DFT results

an independent-particle absorption spectrum (r2SCAN+rVV10, shifted to HSE06's gap) run on CaIn2S4 (P-3m1), gap: HSE06, wavelength: 589, thickness: 500 finished: calculated offset of the absorption edge above E_g = 0.78 eV, real refractive index (589 nm) = 2.42, optical anisotropy Δn (589 nm) = 0.200
rev-vdW-DF2 run on LiGeP (P3m1) finished: mean atomic volume = 19.0 Å³/atom
r2SCAN+U run on Ni7V2O11 (P-1) finished: maximum local magnetic moment = 1.67 μB, saturation magnetisation μ_0M_s = 0.00 T, energy of the lowest non-ferromagnetic order relative to the ferromagnetic state = -61 meV per magnetic atom
r2SCAN meta-GGA run on Ta4NiSi (P4/mcc) finished: G-modulus = 133 GPa, Young's modulus = 335 GPa
r2SCAN meta-GGA run on tetragonal CaTiO3 finished: density = 4.04 g/cm³, E_hull (compound itself excluded from the hull) = 18 meV atom⁻¹, E_coh per atom = 6.49 eV/atom; vs experiment: CaTiO3 (perovskite, Pnma): density 4020 kg/m³
r2SCAN+U, fully quasi-harmonic run on zincochromite (ZnCr2O4) finished: α_V/3 (r2SCAN+U, full QHA, 300 K) = 5.1 ppm/K; vs experiment: linear thermal expansion coefficient 7.1 10⁻⁶/K (spinel, mean value)
r2SCAN meta-GGA run on LiV3O6 (R3) finished: maximum local magnetic moment = 1.23 μB, saturation magnetisation μ_0M_s = 0.49 T, abs((N_↑ − N_↓)/(N_↑ + N_↓)) at E_F = 100 %, energy of the lowest non-ferromagnetic order relative to the ferromagnetic state = 36.8 meV per magnetic atom
r2SCAN meta-GGA run on Pb2ThO4 (I4/mmm) finished: mean atomic volume = 18.4 Å³/atom
HSE06 hybrid DFT run on TlCaF3 (P4/nmm) finished: magnetic moment per atom = 0.00 μ_B/atom
r2SCAN meta-GGA run on FeN (F-43m) finished: G-modulus = 61 GPa, Young's modulus = 163 GPa
r2SCAN meta-GGA run on double perovskite Sr2NiUO6 finished: mean atomic volume = 13.5 Å³/atom
r2SCAN+rVV10 with independent particles and HSE06's gap, at 589 nm run on Ba2NH (R-3m), gap: HSE06, wavelength: 589, thickness: 500 finished: real part of the refractive index at 589 nm (provided the direct gap exceeds the photon energy) = 2.74, Δn at 589 nm (for hν < direct E_g) = 0.009
a learned potential, in random cells that it relaxed and DFT didn't run on Ta4BeB7 (P-6m2), pair: B Be finished: energy of atomic ordering from a machine-learning force field (MLFF) = 6 meV atom⁻¹
r2SCAN meta-GGA run on NaRuAs (P21/c) finished: mean atomic volume = 18.6 Å³/atom
r2SCAN meta-GGA run on ScPd (Pnma) finished: G-modulus = 33 GPa, Young's modulus = 90 GPa
DFT (PBE) run on SrO (Pm-3m) finished: E_f = -2.31 eV/atom; vs experiment: SrO (NaCl type, Fm-3m): formation enthalpy -592 kJ/mol (298 K)
r2SCAN+U run on Sr2VSi2O8 (P4bm) (remark: the magnetic order is undecided) finished: maximum local magnetic moment = 0.71 μB, saturation magnetisation μ_0M_s = 0.00 T, energy of the lowest non-ferromagnetic order relative to the ferromagnetic state = 0.0 meV per magnetic atom
r2SCAN meta-GGA run on Ce4Ni15Al5 (P2/m) finished: mean atomic volume = 14.3 Å³/atom
DFT (PBE) run on Zr2Ag (I4/mmm) finished: E_f = -0.12 eV/atom
HSE06 hybrid DFT run on KMnCrTe2 (I-4m2) finished: calculated smallest direct gap = 1.64 eV
r2SCAN meta-GGA run on La2Ni3Ir (R-3m) finished: mean atomic volume = 16.9 Å³/atom
r2SCAN+D3 run on NbCI (Pmmn) finished: mean atomic volume = 23.0 Å³/atom
r2SCAN meta-GGA run on orthorhombic LaMnO3 finished: maximum local magnetic moment = 3.40 μB, saturation magnetisation μ_0M_s = 0.78 T, abs((N_↑ − N_↓)/(N_↑ + N_↓)) at E_F = 100 %, energy of the lowest non-ferromagnetic order relative to the ferromagnetic state = 25 meV per magnetic atom; vs experiment: ordered moment 3.7 μB (orthorhombic, for Mn, 4.2 K)
r2SCAN meta-GGA run on Rb2CrH4 (P4/mmm) finished: mean atomic volume = 21.7 Å³/atom